Ta at an interstitial site (Ta_i) in cristobalite-like germanium(IV) selenide (No. 122) was studied in r2SCAN+rVV10 (remark: this charge state isn't settled), where its distance from the Ta atom to its nearest neighbour, Se (charge +1) equals 2.45 Å.